Simulation summary

Calculations on an O atom (bonded to 3 Ga; 3.69 Å from the defect) at an O vacancy holding one H (charge +1; as H on metal; the missing O was bonded to 3 Ga; nearest metals Ga at 1.9 Å, Ga at 1.9 Å, Ga at 2.2 Å, Ga at 3.2 Å and Ga at 3.4 Å) in amorphous Ga₂O₃ (a-Ga₂O₃) with r²SCAN (remark: such values missed their lab check; a learned potential made the glass) yield a ¹⁷O quadrupolar coupling constant C_Q of 6.78 MHz and an asymmetry parameter of the nuclear quadrupole interaction of 0.34.

Calculations on an O atom (neighbours Ga at 1.83 Å (which has 4 O), Ga at 1.90 Å (4 O), Zn at 1.98 Å (4 O); 3.75 Å from the defect) at an O vacancy (charge 0; the missing O was bonded to 2 Ga and 2 Zn; nearest metals Ga at 1.2 Å, Ga at 1.6 Å, Zn at 2.4 Å, Zn at 2.4 Å and Zn at 3.4 Å) in amorphous Ga-Zn oxide (Ga:Zn = 1:1) with r²SCAN (remark: such values missed their lab check; a learned potential made the glass) yield a ¹⁷O quadrupolar coupling constant C_Q of 5.32 MHz and an asymmetry parameter of the nuclear quadrupole interaction of 0.07.

With HSE06 on r2SCAN geometries, we obtain for an O atom (bonded to 3 In and 1 Zn at 2.03 to 2.21 Å) in amorphous In-Zn-O with In:Zn = 2:1 (pristine, quenched model 3) (remark: such values missed their lab check; a learned potential made the glass) a ¹⁷O quadrupolar coupling constant C_Q of -2.37 MHz.

Calculations on an O atom (bonded to 2 Ga and 2 Zn at 1.91 to 2.10 Å) in amorphous Ga-Zn oxide (Ga:Zn = 2:1) (defect-free, quenched sample 7) with HSE06 on r2SCAN geometries (remark: such values missed their lab check; a learned potential made the glass) yield a ¹⁷O quadrupolar coupling constant C_Q of 3.26 MHz.

Calculations on an O atom (bonded to 2 Ga and 1 Zn; 2.66 Å from the defect) at interstitial H (charge -1; as H on metal; nearest metals Ga at 1.7 Å, Zn at 1.9 Å, Ga at 2.5 Å, Ga at 2.6 Å and Ga at 3.2 Å) in amorphous mixed oxide of indium, gallium and zinc in the atomic proportions 1:4:1 with r²SCAN (remark: such values missed their lab check; a learned potential made the glass; usually not the lowest form at this charge) yield a ¹⁷O quadrupolar coupling constant C_Q of 4.95 MHz and an asymmetry parameter of the nuclear quadrupole interaction of 0.42.

With LAK on r2SCAN geometries, we obtain for an O atom (bonded to 3 In and 1 Ga; 3.17 Å from the defect) at interstitial H (charge +1; as a hydroxyl; nearest metals In at 2.6 Å, Ga at 2.6 Å, In at 2.7 Å, In at 2.8 Å and In at 3.5 Å) in amorphous In-Ga oxide (In:Ga = 2:1) (remark: such values missed their lab check; a learned potential made the glass; the sign means little, as η is near 1) a ¹⁷O quadrupolar coupling constant C_Q of -2.00 MHz.

With LAK on r2SCAN geometries, we obtain for an O atom (bonded to 2 In and 2 Zn; 3.84 Å from the defect) at interstitial H (charge +1; as a hydroxyl; nearest metals In at 2.6 Å, Zn at 2.6 Å, In at 2.6 Å, In at 2.7 Å and In at 3.2 Å) in amorphous In-Zn-O with In:Zn = 1:1 (remark: such values missed their lab check; a learned potential made the glass) a ¹⁷O quadrupolar coupling constant C_Q of 1.99 MHz.

Calculations on an O atom (bonded to 1 In and 2 Ga at 1.81 to 2.17 Å) in amorphous mixed oxide of indium, gallium and zinc in the atomic proportions 3:1:1 (pristine, quenched model 7) with r²SCAN (remark: such values missed their lab check; a learned potential made the glass) yield a ¹⁷O quadrupolar coupling constant C_Q of 4.81 MHz and an asymmetry parameter of the nuclear quadrupole interaction of 0.22.

With r²SCAN, we obtain for an O atom (bonded to 2 In and 2 Ga at 1.89 to 2.57 Å) in amorphous In-Ga-O with In:Ga = 1:5 (pristine, quenched model 7) (remark: such values missed their lab check; a learned potential made the glass) a ¹⁷O quadrupolar coupling constant C_Q of -4.95 MHz and an asymmetry parameter of the nuclear quadrupole interaction of 0.33.

Calculations on an O atom (bonded to 2 In and 2 Zn; 3.07 Å from the defect) at an O vacancy holding one H (charge -1; as H on metal; the missing O was bonded to 5 Zn; nearest metals Zn at 1.8 Å, Zn at 1.9 Å, Zn at 2.1 Å, Zn at 2.2 Å and Zn at 2.3 Å) in amorphous In-Zn-O with In:Zn = 1:2 with HSE06 on r2SCAN geometries (remark: such values missed their lab check; a learned potential made the glass; it may ionize in a larger cell; metals trap two of the electrons, and in HSE06 such forms are almost never as stable as charge +1) yield a ¹⁷O quadrupolar coupling constant C_Q of -2.49 MHz.

Calculations on an O atom (bonded to 3 In and 1 Ga; 2.95 Å from the defect) at an O vacancy with one H 3.4 Å away (charge -1; as H on metal; the missing O was bonded to 2 Ga and 2 Zn; the metals nearest to the vacant site are Zn at 1.3 Å, Zn at 1.6 Å, Ga at 2.3 Å, In at 2.8 Å and Ga at 3.2 Å) in amorphous InGaZnO4 (cooled at 3 K/ps) with r²SCAN (remark: such values missed their lab check; a learned potential made the glass; it may ionize in a larger cell; metals trap two of the electrons, and in HSE06 such forms are almost never as stable as charge +1) yield a ¹⁷O quadrupolar coupling constant C_Q of -2.54 MHz and an asymmetry parameter of the nuclear quadrupole interaction of 0.77.

With r²SCAN, we obtain for an O atom (bonded to 3 In and 1 Ga; 3.96 Å from the defect) at an O vacancy (charge +2; the missing O was bonded to 3 In and 1 Zn; nearest metals In at 2.3 Å, In at 2.3 Å, Zn at 2.5 Å, In at 2.5 Å and Ga at 3.4 Å) in amorphous mixed oxide of indium, gallium and zinc in the atomic proportions 3:2:1 (remark: such values missed their lab check; a learned potential made the glass; includes a lasting rearrangement of the glass) a ¹⁷O quadrupolar coupling constant C_Q of -2.83 MHz and an asymmetry parameter of the nuclear quadrupole interaction of 0.52.